At the r2SCAN level, Ca2Au4Zn3Ga [P-4m2] (-4.5% uniaxial strain along [110]) shows an electronic DOS in a window of about ±0.2 eV centered on the Fermi energy of 0.382 states/eV per atom, an E$_{strain}$ of 7.479 meV atom⁻¹ and a uniaxial tensile stress (negative in compression) of -2.902 GPa.

According to PBEsol, Nb$_{2}$ScTa$_{6}$ [P$\bar{3}$m1] (-2% [11$\bar{2}$0] uniaxial strain) has an electronic DOS in a window of about ±0.2 eV centered on the Fermi energy of 1.226 states/eV per atom, an E$_{strain}$ of 2.776 meV atom⁻¹ and a uniaxial tensile stress (negative in compression) of -2.499 GPa.